Calculated properties

## amorphous InGaZnO_x (In/Ga/Zn molar ratio 1/4/1), O atom (bonded to 2 In and 1 Ga at 1.84 to 2.27 Å), defect-free, quenched sample 5
LAK on r²SCAN geometries results
remark: such values missed their lab check; a learned potential made the glass
nuclear quadrupole coupling constant C_Q of ¹⁷O: 5.27 MHz